Neutral Mg_Zn in Mg₂Cd₂ZnTe₅ in Cm (40-atom cell, from the pure elements) was studied in r2SCAN+D3(BJ)+SOC (remark: doubtful: it includes the strain energy of another functional's geometry), where its defect formation enthalpy ΔHf equals -1.17 eV. Sb substituting for Te in CaGeTe2 in R-3m (1 in 14) was studied in r2SCAN+rVV10+SOC, where its ΔE_sub equals 1.55 eV.